At the PBEsol ΔSCF on r²SCAN+rVV10 geometries level, a surface Mo atom (bonded to 10 Mo, and to Hf of the adsorbate; 0.1 Å below the adsorbate-free surface's top heavy atom) beside intact adsorbed Hf(OMe)4 on adsorbate-free Mo(110) (areal coverage of 0.89 per square nanometer) (remark: its lab check passed, but had no case like this) shows a Mo 3d5/2 core-level binding energy relative to E_F (calibrated against one experimental peak) of 227.41 eV and a Mo 3d5/2 core-level shift with respect to the substrate line of -0.49 eV.